crystal & system & method & remark & Arrhenius activation energy of the surface reaction starting from the adsorbed state at 250 °C [eV] & log k (base 10, k in s⁻¹) for the surface reaction from the adsorbed state at 250 °C & log10 of the backward rate constant (s⁻¹) at 250 °C & log10 of the reaction probability at 250 °C \\
\hline
amorphous SiO2 with 4.1 OH per nm² & reaction OH* + ethanedithiol → C2H5S2* + H2O (ethanedithiol = 1,2-ethanedithiol), 1.45 nm² cell, gas at 10 Pa & transition-state theory on rev-vdW-DF2//r2SCAN+rVV10 & this method missed its lab check on sticking probabilities; one patch of a glass that a learned potential made; the slab has a lower form & 1.60 & -5.1 & 2.1 & -14.2 \\